an NbOI2-type monolayer of NbOI2 (at +4% biaxial strain, uniform polarization reversal at fixed lattice, at the transition state) was studied in r2SCAN+rVV10 (remark: not checked against measurements), where its minimum bond length d(Nb–O) for Nb in 6-fold coordination equals 1.78 Å, its maximum Nb–O bond length for Nb with coordination number 6 equals 2.27 Å, its minimum bond length d(Nb–I) for Nb in 6-fold coordination equals 2.78 Å and its maximum Nb–I bond length for Nb with coordination number 6 equals 2.93 Å. A C atom (in a molecule with no bond to the surface; bonded to H, 2 C and Hf; one of 10 alike) of intact adsorbed HfCp2Cl2 on amorphous SiO2 with 4.1 OH per nm² (coverage 0.69 per nm²) was studied in r2SCAN ΔSCF on r2SCAN+rVV10 geometries (remark: not checked against measurements; one small patch, and a learned potential made the glass; the surface is metastable, as it has a lower form), where its core-level C 1s binding-energy shift (relative to C bonded to H, 2 C and Hf in gaseous HfCp2Cl2) equals -0.47 eV and its initial-state part of the C 1s shift (relative to C bonded to H, 2 C and Hf in gaseous HfCp2Cl2) equals 0.14 eV. F interstitial in amorphous In-Ga-Zn-O (In:Ga:Zn = 1:1:4) (at a site where it rests at charge -1 as a fluoride ion, with F bonded to Zn at 2.10 Å, Zn at 2.19 Å, Zn at 2.24 Å, In at 2.49 Å, Fermi level at the conduction band minimum, against ½F2) was studied in DD-PBE0 (remark: a learned potential made the glass; not checked against measurements; one site in one model; may include the glass's own relaxation; includes a lasting rearrangement of the glass), where its formation energy in charge state -1 equals -3.88 eV. Ga vacancy near the interface of coherently strained Al$_{0.5}$Ga$_{0.5}$N on GaN(0001) (1.6 Å into Al$_{0.5}$Ga$_{0.5}$N off interface 1, where GaN presents its Ga face (0001) to Al$_{0.5}$Ga$_{0.5}$N, 4×N coordination) was studied in DFT-HSE06 (remark: one site in one model; a metastable level; a broken-symmetry spin state; this method missed its lab check), where its thermodynamic charge-state transition energy (+1/0) from the valence band top of GaN equals 0.63 eV, its E$_{CBM}$(GaN) − ε(+1/0) equals 2.58 eV, its thermodynamic charge-state transition energy (+1/0) from the valence band top of Al$_{0.5}$Ga$_{0.5}$N equals 0.95 eV and its E$_{CBM}$(Al$_{0.5}$Ga$_{0.5}$N) − ε(+1/0) equals 3.19 eV. Within r2SCAN+rVV10, the added Zr atom (originally bonded to 6 F) carrying 2 OCH3 (the surface has 2 F fewer) on β-ZrF$_4$(100) + 1 ZrF$_4$ unit (1.54 nm² surface cell) is found to have a Bader charge of the Zr atom of 2.77 e, a total net charge on the ligands (Bader) of -1.09 e, a displacement of the Zr atom away from the surface of 0.00 Å, a shortest bond length between the Zr atom and the surface of 2.09 Å and a number of surface bonds retained by the Zr atom of 3. Within DFT-r2SCAN, a pair made of the fluorine interstitial and a silicon monovacancy in 4H-SiC (space group P6$_3$mc) (4H, q = -3, Si site (4 × C at 1.88–1.89 Å)) is found to have a C Bader charge (one atom, 1.4 Å from the defect center) of -1.49 e, an average Bader charge of 2 C atoms 2.5 Å from the defect center of -2.62 e, a C Bader charge (one atom, 2.6 Å from the defect center) of -2.62 e, an average Bader charge of 2 Si atoms 2.6 Å from the defect center of 2.74 e, a Si Bader charge (one atom, 2.7 Å from the defect center) of 2.72 e and a C Bader charge (one atom, 3.1 Å from the defect center) of -2.71 e. Lu on W's site in free-standing monolayer 2H-WS2 was studied in r2SCAN+rVV10 (remark: not checked against measurements), where its ΔH$_f$(q = 0) vs hcp Lu and bcc W equals 0.38 eV. the breaking of the Si-N bond by HF$_2$⁻(aq) in SiN_x modeled as the cluster Si(OH)$_3$-NH$_2$ (no additional explicit waters, 1 M etchant, associative pathway) was studied in ωB97M-V/C-PCM//B3LYP-D4 (remark: this method missed its lab check; with so few waters the separated reactants lie too high, so the etchant seems too reactive), where its free energy of the pre-reaction complex with respect to the isolated reactants at 25 °C equals -2.2 kJ mol⁻¹, its G(TS1) − G(separated reactants) for Si–F formation at 25 °C equals 39.0 kJ mol⁻¹, its G(first intermediate, adduct) − G(separated reactants) at 25 °C equals 13.9 kJ mol⁻¹, its relative free energy of the second transition structure (H transfer) at 25 °C, with the sum of the isolated reactants set to zero equals 50.3 kJ mol⁻¹, its Gibbs energy ΔG of the 2nd intermediate (addition complex) relative to the infinitely separated reactants at 25 °C equals -10.3 kJ mol⁻¹ and its free energy of the third transition state (Si-N bond breaking) with respect to the isolated reactants at 25 °C equals -2.1 kJ mol⁻¹. Within r2SCAN+rVV10, FE o-phase ZrO$_2$ (Pca2_1) containing clusters of adjacent substitutional Al atoms (12.5% of cations) and compensating O vacancies (3.12% of O sites) (stress-free Zr$_{28}$Al$_4$O$_{62}$ supercell, uniform polarization switching with interchange of the polar and nonpolar layers) is found to have a volume per cation site at the transition state of 33.52 Å³ and a computed E$_g$ (at the transition state) of 4.04 eV. Within DFT-HSE06, substitutional gallium on the phosphorus site in zincblende InP (lowest formation energy configuration for each q) (remark: the spin is unsure) is found to have a (0/-) defect level above the top of the valence band of 0.79 eV, a pressure coefficient of the energy separation from the VBM up to the (0/-1) level of -2 meV/GPa and a pressure coefficient of the depth of the (0/-1) charge transition level below the conduction band edge of 91 meV/GPa. An O atom (neighbours Ga at 1.85 Å (which has 4 O), Ga at 1.86 Å (4 O), In at 2.23 Å (5 O); 2.84 Å from the defect) at an O vacancy holding one H (charge +1; as H on metal; the missing O was bonded to 1 In and 2 Ga; nearest metals Ga at 2.1 Å, In at 2.5 Å, Ga at 2.6 Å, Ga at 3.2 Å and Ga at 3.4 Å) in In-Ga-Zn oxide (amorphous, 1:4:1 metal atomic ratio) was studied in DFT-r2SCAN (remark: not checked against measurements; a learned potential made the glass; without the cell's charged background, about 0.2 eV higher per unit of positive charge; with the core hole its sign may differ), where its O 1s XPS binding energy shift (initial-state approximation) referenced to the mean of all O sites in the defect-free film equals 0.65 eV and its initial-state O 1s core-level binding energy shift relative to the same atom in the defect-free structure equals 0.34 eV. the reaction RuO$_4$* → RuO$_3$* + O* on Ru/Si-terminated CsCl-type RuSi(110) precovered with 14.4 Si per nm² (surface cell area 0.97 nm²) was studied in harmonic transition-state theory on RPBE//rev-vdW-DF2 (remark: the surface itself rearranges; the layer rearranges into a higher form than its reference, and a lower one may exist; it may split as it lands; the barrier may be far too high, as the top wasn't joined to the reactant; no saddle, as the path falls straight to the products; may be too fast, as any rise to the separated fragments isn't counted; further bonds break past the saddle), where its lg(k$_{fwd}$/s⁻¹) at 200 °C equals 7.6, its lg(k$_{fwd}$/s⁻¹) at 300 °C equals 8.5 and its lg(k$_{fwd}$/s⁻¹) at 400 °C equals 9.1. The 14 O atoms (those within 4 Å of the defect) at an O vacancy (charge 0; the missing O was bonded to 1 In and 2 Ga; nearest metals Ga at 1.5 Å, In at 1.8 Å, Ga at 2.3 Å, Ga at 3.2 Å and Ga at 3.4 Å) in amorphous indium-gallium oxide (1:5 In:Ga) was studied in DFT-r2SCAN (remark: not checked against measurements; a learned potential made the glass), where its mean O 1s binding energy shift in the initial-state approximation, relative to the same atoms without the defect equals 0.01 eV. Within RPBE//r2SCAN+rVV10, the reaction Ga(HCOO)2* + F* + HCOOH(g) → Ga(HCOO)3* + HF(g) at the added Ga atom (originally bonded to 6 F) on GaF$_3$ (01$\bar{1}$2) with one GaF$_3$ unit added (2.01 nm² surface cell) (remark: not checked against measurements; a state is an ion pair, not a neutral adsorbed molecule; a state may be metastable) is found to have a reaction energy of the ligand's uptake of 0.36 eV. A Si atom (in H5Si2; bonded to 3 H and Si) of reacted Si2H6 (split into H5Si2 (on O) and H (on Ga)) on bare β-Ga2O3(010) (coverage 0.73 per nm²) was studied in HSE06 ΔSCF on r2SCAN+rVV10 geometries (remark: not checked against measurements; the surface is metastable, as it has a lower form; other products may be lower), where its Si 2p3/2 BE shift (reference: Si attached to Si and 3 H in Si$_2$H$_6$ vapor) equals 0.36 eV. the second intermediate in the aqueous cleavage of the Si-N bond of Si(OH)F2-NHSiH3 (a cluster model of silicon nitride) by two HF (3 further explicit waters, etchant at 1 mol/L, its parts already together, associative path; at this point: adduct) was studied in B3LYP-D4/C-PCM, where its d(Si–N) for the bond to the leaving group equals 1.962 Å. Within RPBE//rev-vdW-DF2, the reaction Ru(acac)2(CO)2* + O* → Ru(CH3C(O)CHC(CH2)O)(acac)(CO)2* + OH* on Ru(0001) precovered with 5.0 O per nm² (1.59 nm² cell, acac: acetylacetonate) is found to have an activation energy relative to the separately adsorbed reactants of 0.83 eV. Within r2SCAN+rVV10, B3-type Zn$_{0.67}$Mg$_{0.33}$O:La with cation-site occupancies of 12.5% La and 6.25% compensating vacancies (fully relaxed Zn$_{23}$Mg$_{16}$La$_6$O$_{48}$ supercell, one special quasi-random structure) (remark: not checked against measurements) is found to have an a lattice parameter of 4.616 Å. Within r2SCAN+rVV10, a free-standing (0001) film of 4 cation layers cut from hexagonal (P-3m1) La$_2$O$_3$ (NH-substituted ending, 3 surface O exchanged for NH on each face per 53 Å² cell, 2×2, Miller indices referred to a 3.9 × 3.9 × 6.1 Å cell) (remark: not checked against measurements) is found to have a surface excess stress parallel to the cell edge of length 7.86 Å (positive values indicate tension) of 1.39 N/m, a surface stress perpendicular to the 7.86 Å cell edge (tensile positive) of 1.42 N/m and an absolute off-diagonal component of the surface stress tensor, with one axis along the 7.86 Å cell edge of 0.00 N/m. Within HSE06 on r2SCAN geometries, a Ga atom (bonded to 4 O; 3.30 Å from the defect) at an O vacancy (charge +2; the missing O was bonded to 2 Ga and 1 Zn; nearest metals Ga at 1.9 Å, Zn at 2.0 Å, Ga at 2.7 Å, Ga at 3.3 Å and Zn at 3.4 Å) in amorphous Ga-Zn oxide (Ga:Zn = 1:1) (remark: such values missed their lab check; a learned potential made the glass) is found to have a ⁷¹Ga quadrupole coupling constant (C_Q) of 14.1 MHz. The calcium–vacancy pair moving on the boron sublattice in zincblende BN (path: the lowest for long-range travel, charge -4) was studied in DFT-PBEsol (remark: not checked against measurements), where its lowest principal component of the activation elastic dipole tensor, transition state minus the orientation average of the ground state (positive if the crystal expands) equals -24.9 eV, its intermediate principal component of the activation elastic dipole, saddle point minus orientation-averaged ground state (positive if it expands the crystal) equals 1.4 eV and its highest principal value of the activation elastic dipole tensor (saddle point minus orientation-averaged ground state, positive for expansion) equals 24.8 eV. Within DFT-r2SCAN, interstitial H in non-crystalline In-Si oxide of metal ratio In:Si = 14:1 (realization no. 6 of the 152-atom cell, electron chemical potential at the CBM, atomic reference ½H$_2$) (remark: a learned potential made the glass; not checked against measurements; the trap may ionise in a larger cell; includes a lasting rearrangement of the glass) is found to have a ΔE$_f$ of OH adjacent to two trapped electrons at its lowest-energy site (q = -1) of 0.51 eV. Within ωB97M-V/SMD//B3LYP-D4, the first transition state in the aqueous cleavage of the Ge-O bond of GeH2(SiH3)-OH (a cluster model of SiGe) by water (3 further explicit waters, in pure water, associative path; at this point: Ge-O forms and 2 H transfers) is found to have a Wiberg bond index of the Ge–O bond to the leaving group of 0.39, an IAO charge on the central Ge atom of 0.61 e, an IAO charge on the leaving O of -0.72 e and a Wiberg bond order of the Ge–O bond being formed of 0.29. CH$_3$C on Al/Cu-terminated η2-CuAl(001) (axis setting b < c < a) was studied in optB88-vdW//rev-vdW-DF2 (remark: the same calculation in rev-vdW-DF2 missed its lab check), where its formation energy referenced to gas-phase CH$_4$ and H$_2$ equals 2.08 eV. An H atom (neighbours Zn at 1.62 Å (which has 3 O), Zn at 1.81 Å (4 O), Zn at 1.90 Å (4 O); nearest O at 2.30 and 2.56 Å) at an O vacancy with one H 4.0 Å away (charge 0; as H on metal; the missing O was bonded to 4 Zn; the metals nearest to the vacant site are Zn at 1.7 Å, Zn at 1.9 Å, Zn at 2.0 Å, In at 2.5 Å and Zn at 3.2 Å) in amorphous In-Ga-Zn oxide (In:Ga:Zn = 5:1:6) was studied in DFT-r2SCAN (remark: a learned potential made the glass; it may ionize in a larger cell; this form is never the stable one in HSE06), where its s-orbital spin population in the atom's PAW sphere equals 0.007 electrons. Within DFT-r2SCAN, substitutional cobalt on the tin site in rutile SnO$_2$ (space group P4$_2$/mnm) (total spin moment of 3 μB in the 0 charge state and 4 μB in the -1 charge state, with a metastable structure in the 0 charge state) (remark: a lower electronic state was found; such barriers missed their lab check, and real ones can be far lower) is found to have a classical e⁻ capture barrier (CCD curve crossing, q$_{initial}$ = 0) of 0.01 eV, an electron capture barrier from Marcus theory (initial charge state 0) of 0.02 eV, a classical barrier to hole trapping by the defect in charge state -1, from configuration-coordinate curves of 0.00 eV and a Marcus activation energy for hole capture by the defect in charge state -1 of 0.00 eV. the gas-phase dissociation Se(NH2)(NEt2)⁺ → Se(NH2) + NEt2⁺ (rearranged) was studied in ωB97M-V//ωB97X-D3(BJ) (remark: not checked against measurements; the ion is at best metastable), where its 0 K dissociation energy equals -0.26 eV. Within r2SCAN+rVV10//rev-vdW-DF2, the elementary step CHC* + * → C2* + H* on Ni$_2$Al$_3$(10$\bar{1}$1) with Al termination (remark: the same calculation in rev-vdW-DF2 missed its lab check) is found to have a forward barrier E$_a$,fwd, referenced to the adsorbed reactant of 1.04 eV. SiH$_2$Cl$_2$* dissociating to SiH$_2$Cl* + Cl* on Co/Si-terminated CoSi(100) at 3.2 Me-amd/nm² (1.56 nm² cell, Me-amd: N,N'-dimethylacetamidinate) was studied in rev-vdW-DF2 (remark: this method missed its lab check on clean surfaces' barriers; the layer has a lower arrangement that the search missed; any barrier to entering the layer is left out), where its E$_{TS}$ − E(gas-phase reactant) equals -0.07 eV. A surface Si atom (bonded to 3 N, and to Cl of the adsorbate; 0.4 Å above the adsorbate-free surface's top heavy atom) beside reacted SiMe3Cl (split into C3H9Si (on N) and Cl (on Si)) on bare β-Si3N4(10-10) (coverage 0.76 per nm²) was studied in HSE06 ΔSCF on r2SCAN+rVV10 geometries (remark: its lab check passed, but had no case like this; other products may be lower), where its Si 2p3/2 core-level binding energy (CLBE, from the surface's pre-adsorption vacuum level, aligned to one measured peak) equals 108.11 eV and its XPS chemical shift of Si 2p3/2 from the substrate component equals 0.67 eV. interstitial H in non-crystalline Sn-Zn oxide of metal ratio Sn:Zn = 1:1 was studied in DD-PBE0 (remark: a learned potential made the glass; not checked against measurements; only 5 of 18 sites gave a value; in r2SCAN it would probably ionise first at most sites; a larger cell would probably lower r2SCAN's barrier at some sites), where its σ(E$_m$,min) over sites, metal-bound H → OH, q = -1 equals 0.25 eV. Within DFT-PBEsol, Cr$_{\mathrm{i}}$ migration in MgO (space group Fm$\bar{3}$m) (path: the lowest for long-range travel, charge +1) (remark: not checked against measurements) is found to have a barrier height for migration of 0.42 eV and an activation volume for migration (positive when the barrier increases with pressure) of 0.6 Å³.